Computed values

Ni$_{6}$Pt$_{10}$B (No. 139) was studied in r²SCAN, where its mean atomic volume equals 13.7 Å³/atom.